Within r2SCAN meta-GGA, HfNb2C2 (space group Immm) is found to have a density of 9.28 g/cm³, an energy above competing phases of 45 meV/atom, a cohesive energy of 7.63 eV/atom and a states at Fermi level of 0.27 per eV per atom.
Within r²SCAN+rVV10, zirconium monosulfide (space group P63/mmc, hexagonal) is found to have a net magnetic moment of 0.0 μB/atom.